Q: What does PET-OMAD-S (machine-learned potential) give for SnGe4C(100) (I-4m2, No. 119) (7.6 Å film with H-terminated surfaces)?
A: The surface formation energy with respect to the bulk and H2 molecules is -0.153 J/m^2.

Task: estimate the PBEsol result for a Ti_{Ca} center (next to 6 Ge) in InCaGe (P63/mmc, No. 194) (1 out of 12).
Answer: D(E) averaged from about 0.4 eV below to about 0.4 eV above EF 0.351 states/eV per atom

Task: estimate the MS-B86bl result for In2ScN3 (Immm, No. 71).
Answer: calculated widest band gap in the vicinity of the Fermi level 0.919 eV and calculated gap between the highest occupied and lowest unoccupied levels 0.919 eV

Q: What does PBEsol give for a neutral Vac_{Ga} center in AlGaPt2Sr2 (C2/c, No. 15) (24-atom simulation cell)?
A: The mean outward displacement of first-shell atoms from the defect site is 0.096 Å and the maximum host-atom displacement Δr_max is 0.197 Å.

Task: estimate the r2SCAN result for Ti2FeSi2 (C2/m, No. 12).
Answer: shortest interatomic contact 2.188 Å

Q: What does PBEsol give for Ga4PtIr3(110) (P4/mmm, No. 123) (10.3 Å thick)?
A: The calculated VBM–CBM gap is 0.00 eV.

Task: estimate the sX-LDA result for a Si_{As} center in Cd2RaAs2 (P-3m1, No. 164) (doped with 16.7% silicon) (remark: doubtful).
Answer: total spin magnetic moment of the cell 0.250 μ_B and highest spin magnetic moment among all atomic sites 0.046 μ_B

Task: estimate the HSE12s result for FeMgRb2H6(11-20) (P-3m1, No. 164) (9.0 Å thick).
Answer: E_vac − E_CBM 1.89 eV

Task: estimate the r2SCAN result for a Cd_{Cu} center in Zn3Cu2Y (P6/mmm, No. 191) (1 out of 12).
Answer: substitution energy 0.53 eV

Q: What does HSE06 give for Mo3Ta(100) (C2/m, No. 12) (7.9 Å thick)?
A: The D(E) averaged from about 0.2 eV below to about 0.2 eV above EF is 0.694 states/eV per atom.

Q: What does r2SCAN give for a W_{Ti} center in IrTiSi (P31m, No. 157) (1 out of 9)?
A: The substitution energy is 2.26 eV.

Task: estimate the HSE06 result for TiNb2HfO8(100) (Cmm2, No. 35) (10.1 Å thick).
Answer: work function φ 4.30 eV